First-principles data

Formula, System, Method, Remark, Result
SiO2 glass, "one N2 molecule, bottleneck geometry for a single cell: centre to nearest atom of the empty glass 2.08 Å, ring composition 7 Si and 7 O, shortest guest–glass separation N···O 2.65 Å", rev-vdW-DF2 on r²SCAN+rVV10 geometries, not checked against measurements; a learned potential made the glass, "percolation barrier for permeation through the glass, measured from the free gas 0.91 eV; diffusion activation energy ED (maximum along the most favourable pathway through the glass, measured from the most stable site) 1.14 eV"
OSG (SiCOH) with two methyl groups per three Si atoms (modeled as Si27C18O45H54), "one CO molecule, one amorphous cell, at the diffusion path's bottleneck, nearest atom 2.22 Å from its center in the gas-free matrix, minimum penetrant–matrix distance C–H 2.38 Å", r²SCAN on r²SCAN+rVV10 geometries, "not checked against measurements; the glass is a bond-switching model; a lower path may be missing; the top is approximate, as no saddle converged", "percolation barrier for permeation through the glass, measured from the free gas 0.20 eV; diffusion activation energy ED (maximum along the most favourable pathway through the glass, measured from the most stable site) 0.30 eV"
borophosphosilicate glass with three B and two P to 14 Si (modelled as Si28B6P4O75), "one CH4 molecule, at one cell's bottleneck, in a ring of 7 Si, 1 B, 3 P and 11 O atoms, centred 2.22 Å from the nearest atom of the undisturbed glass, closest contact H to O 2.15 Å", r²SCAN+rVV10, not checked against measurements; the glass is a bond-switching model, "percolation barrier for permeation through the glass, measured from the free gas 0.89 eV; diffusion activation energy ED (maximum along the most favourable pathway through the glass, measured from the most stable site) 1.21 eV; zero-point contribution to the permeation barrier 0.12 eV"
"hydrogenated amorphous carbon (a-C:H, 36 at.% H, C96H54 cell)", one Ne atom, PBE0-D3(BJ) on r²SCAN+rVV10 geometries, not checked against measurements; the glass is a bond-switching model, "permeation energy barrier ΔE_perm (top of the easiest pathway through the glass, with the free gas as zero), median value for 5 cells 0.87 eV; median diffusion barrier over 5 cells (highest point on the lowest-barrier path through the glass, relative to the lowest-energy site) 0.84 eV"
"phosphosilicate glass (P/Si molar ratio 0.125, simulated as Si32P4O74)", "one triplet O2 molecule, one cell's permeation bottleneck, inside a 9 Si/1 P/10 O ring, center 2.18 Å from the nearest original glass atom position, tightest contact 2.55 Å from O to O", rev-vdW-DF2 on r²SCAN+rVV10 geometries, not checked against measurements; the glass is a bond-switching model; the search can miss sites where the gas takes an electron or reacts, "percolation barrier for permeation through the glass, measured from the free gas 0.68 eV; diffusion activation energy ED (maximum along the most favourable pathway through the glass, measured from the most stable site) 0.92 eV"
organosilicate glass (SiCOH) with one methyl group to three Si (modelled as Si30C10O55H30), "one Kr atom, at one cell's bottleneck, in a ring of 11 Si and 11 O atoms, centred 1.21 Å from the nearest atom of the undisturbed glass, closest contact Kr to H 2.64 Å", r²SCAN+rVV10, not checked against measurements; the glass is a bond-switching model, "percolation barrier for permeation through the glass, measured from the free gas 0.77 eV; diffusion activation energy ED (maximum along the most favourable pathway through the glass, measured from the most stable site) 1.02 eV; zero-point contribution to the permeation barrier 0.01 eV"
hydrogenated amorphous silicon carbide (SiC:H) with 42% H (modelled as Si40C44H60), "one NO molecule, at one cell's bottleneck, centred 1.54 Å from the nearest atom of the undisturbed glass, closest contact O to H 1.98 Å", rev-vdW-DF2 on r²SCAN+rVV10 geometries, "not checked against measurements; the glass is a bond-switching model; the search can miss sites where the gas takes an electron or reacts; for the intact gas, which may also react with the glass", "percolation barrier for permeation through the glass, measured from the free gas 1.57 eV; diffusion activation energy ED (maximum along the most favourable pathway through the glass, measured from the most stable site) 1.54 eV"
Si36N22C28H54 model of a-SiCN:H at 39 at% H, one HF molecule, rev-vdW-DF2 on r²SCAN+rVV10 geometries, "not checked against measurements; the glass is a bond-switching model; for the intact gas, which may also react with the glass; in some cells a lower path may be missing, or the barrier is only a lower bound for its path, or the top is approximate, as no saddle converged, or what the saddle joins is unconfirmed", "permeation energy barrier ΔE_perm (top of the easiest pathway through the glass, with the free gas as zero), median value for 5 cells -0.10 eV; median diffusion barrier over 5 cells (highest point on the lowest-barrier path through the glass, relative to the lowest-energy site) 0.63 eV"
amorphous SiOCN with 11% H (modelled as Si40O40N18C10H14), "one HF molecule, at one cell's bottleneck, centred 2.16 Å from the nearest atom of the undisturbed glass, closest contact H to N 2.16 Å", rev-vdW-DF2 on r²SCAN+rVV10 geometries, "not checked against measurements; the glass is a bond-switching model; for the intact gas, which may also react with the glass; the gas only turns or shifts at the saddle", "percolation barrier for permeation through the glass, measured from the free gas 0.12 eV; diffusion activation energy ED (maximum along the most favourable pathway through the glass, measured from the most stable site) 0.84 eV"
amorphous SiO2 with one OH group to six Si (modelled as Si36O75H6), "one H2O molecule, at one cell's bottleneck, in a ring of 7 Si and 7 O atoms, centred 2.25 Å from the nearest atom of the undisturbed glass, closest contact H to O 1.62 Å", PBE0-D3(BJ) on r²SCAN+rVV10 geometries, not checked against measurements; the glass is a bond-switching model; a lower path may be missing, "percolation barrier for permeation through the glass, measured from the free gas 0.42 eV; diffusion activation energy ED (maximum along the most favourable pathway through the glass, measured from the most stable site) 1.18 eV"
H-free amorphous silicon oxycarbide with 9 at.% C (Si42C10O64 model), "one H2 molecule, at the migration bottleneck of one glass model, inside a ring with 6 Si, 1 C and 5 O members, centred 1.72 Å from the nearest atom before gas insertion, tightest contact 2.18 Å from guest H to host O", rev-vdW-DF2 on r²SCAN+rVV10 geometries, not checked against measurements; the glass is a bond-switching model, "percolation barrier for permeation through the glass, measured from the free gas 1.07 eV; diffusion activation energy ED (maximum along the most favourable pathway through the glass, measured from the most stable site) 1.21 eV"
CH2-bridged OSG (SiCOH) with CH2 at 25% of the bridging sites (modeled as Si32C16O48H32), one NO molecule, r²SCAN on r²SCAN+rVV10 geometries, not checked against measurements; the glass is a bond-switching model; the search can miss sites where the gas takes an electron or reacts, "permeation energy barrier ΔE_perm (top of the easiest pathway through the glass, with the free gas as zero), median value for 5 cells 0.56 eV"
amorphous Si2N2O, "one H2 molecule, at one cell's bottleneck, in a ring of 6 Si, 2 N and 4 O atoms, centred 1.97 Å from the nearest atom of the undisturbed glass, closest contact H to O 2.13 Å", r²SCAN+rVV10, not checked against measurements; a learned potential made the glass, "percolation barrier for permeation through the glass, measured from the free gas 1.06 eV; diffusion activation energy ED (maximum along the most favourable pathway through the glass, measured from the most stable site) 1.25 eV; zero-point contribution to the permeation barrier 0.18 eV"
amorphous SiBCN with 8% H (modelled as Si28B24N54C8H10), "one Ar atom, at one cell's bottleneck, in a ring of 5 Si, 4 B, 1 C and 8 N atoms, centred 1.71 Å from the nearest atom of the undisturbed glass, closest contact Ar to H 1.91 Å", r²SCAN on r²SCAN+rVV10 geometries, not checked against measurements; the glass is a bond-switching model, "percolation barrier for permeation through the glass, measured from the free gas 0.91 eV; diffusion activation energy ED (maximum along the most favourable pathway through the glass, measured from the most stable site) 0.97 eV"